Computed values

* Ba2Ge2Se5 (Pnma): r2SCAN+rVV10 mean energy of the filled selenium 4p states measured from the valence band edge -2.08 eV